Calculated properties

Calculations on AlGaO3 [R-3, rhombohedral] with a calculation of effective masses (r2SCAN on HSE06's structure, without spin-orbit coupling) yield a smallest principal effective mass of holes of 1.97 m_e, a maximum eigenvalue of the hole effective-mass tensor of 2.39 m_e, an energy separation to the next band at the valence band maximum of 0.16 eV, a smallest splitting between the lowest and next conduction bands near the conduction band minimum of 2.81 eV and a smallest energy separation to the next band among states near the valence band maximum of 0.01 eV.
With r2SCAN+rVV10, we obtain for PbRhZr [P-62m, hexagonal] a spin polarization of the current (negative for minority spin) of 0.0 %, a r.m.s. velocity on the Fermi surface of 4.25 10⁵ m/s, a lowest Drude plasma frequency in any crystal direction of 0.96 eV, a ρ × λ of 30.4 10⁻¹⁶ Ω m², a ρλ figure of merit along the optimum axis of 11.3 10⁻¹⁶ Ω m² and a highest ρλ among the transport axes of 193.7 10⁻¹⁶ Ω m².
With r2SCAN+rVV10, we obtain for K2Ga2O(BO3)2 [P321] a mass density of 3.21 g cm⁻³, an E_hull (compound itself excluded from the hull) of 3 meV per atom and a cohesive energy of the solid of 5.47 eV per atom.
With a model fitted to full electron-phonon transport (PBEsol, on bands fitted to HSE06's, with spin-orbit coupling), we obtain for W2B2Se5S [P3m1, trigonal] (carriers: holes) a maximum p-type power factor (direction-averaged, from a model fitted to full matrix elements) of 42 μW/(cm K²).
With HSE06+D3, we obtain for TeSeO4 [P2_1, monoclinic] a net magnetic moment μ of 0.00 μB per atom.
With r2SCAN, we obtain for Pt2PdB [Cmcm, orthorhombic] (treated as non-magnetic) an average volume per atom of 13.2 Å3/atom.
With r2SCAN, we obtain for YZnGe [P63/mmc] a r.m.s. velocity on the Fermi surface of 5.52 10⁵ m/s and a plasma frequency anisotropy ω_p,mid/ω_p,min of 1.6.
With r2SCAN, we obtain for CrMoB2 [I-4m2, tetragonal] a calculated bandgap of 0.00 eV.
Calculations on HfTe [P4/nmm] with the learned potential PET-MAD, at its own relaxed structure and not DFT's yield a V_0 (MLIP-relaxed structure) of 25.92 Å3/atom, a MLFF-predicted E_form after MLFF relaxation of -0.854 eV per atom and a ΔE_MLIP vs. competing phases (all phases MLIP-relaxed) of -40 meV per atom.
With G0W0 with spin-orbit coupling, we obtain for IrTe6Cl3 [R-3c, rhombohedral] a calculated bandgap of 1.53 eV.
With phonons alone in r2SCAN, at 300 K, we obtain for Zr6PdSb2 [P-62m] a r2SCAN electron mean free path at room temperature of 4.1 nm.
Calculations on SnCu7 [Fm-3m, cubic] with r2SCAN yield a net magnetic moment μ of 0.00 μB per atom.
With r2SCAN+rVV10, from the Fermi surface, we obtain for AlAu7Cu2PtO2 [P3m1, trigonal] an average plasma frequency of 5.90 eV.
Calculations on Sr3InRhO6 [R-3c] with r2SCAN+rVV10 with independent particles and HSE06's gap, at 589 nm yield a birefringence Δn at 589 nm for a photon energy below the direct gap of 0.156 and a n at 589 nm (for ħω < direct E_g) of 2.13.
With r2SCAN+rVV10, harmonic, we obtain for PdNiSb2 [P-3m1, trigonal] (element: Sb) a lowest Γ-point optical phonon frequency (r2SCAN, negative if imaginary) of 103 cm^-1, an ω_max(Γ) (r2SCAN, no LO-TO splitting) of 227 cm^-1, a DFT (r2SCAN) frequency of the lowest-lying period-doubling lattice mode (imaginary taken as negative) of 66 cm^-1, a r2SCAN most negative phonon frequency (0 if no imaginary modes) of 0 cm^-1, a highest frequency in the r²SCAN phonon dispersion of 244 cm^-1 and a mean phonon wavenumber at the r²SCAN level of 137 cm^-1.
With PBEsol with the coupling to phonons, we obtain for La6InGa [P4/mmm] a Sommerfeld constant γ of 79.59 mJ/(mol K²).
Calculations on Ar2Hg [P-3m1] with r2SCAN+D4 yield an average volume per atom of 35.3 Å3/atom.
Calculations on ZrPbTe [P4/nmm, tetragonal] with r2SCAN yield an average volume per atom of 25.9 Å3/atom.
With r2SCAN, we obtain for Ga8Au [I4/mmm, tetragonal] a net magnetic moment μ of 0.00 μB per atom.
With r2SCAN, we obtain for HfNaF5 [Cmcm, orthorhombic] a mass density of 4.90 g cm⁻³, an E_hull (compound itself excluded from the hull) of 17 meV per atom and a cohesive energy of the solid of 5.50 eV per atom.
With r2SCAN, we obtain for Mo3MgSeS3 [P1, triclinic] an average volume per atom of 18.5 Å3/atom.
Calculations on Na2PdSe2 [Cmc21] (gap: own, wavelength: 2000, thickness: 500) with r2SCAN with independent particles and r2SCAN's gap, where absorption reaches 1 per μm (remark: by direct transitions alone, 0.51 eV above the indirect gap) yield a photon energy at α = 1 × 10⁴ cm⁻¹ of 1.43 eV.
Calculations on CsAuO2 [Cmcm] with r2SCAN+rVV10 yield an average volume per atom of 23.5 Å3/atom.
With LDA, we obtain for CuRhO2 [R-3m] a net magnetic moment μ of 0.00 μB per atom.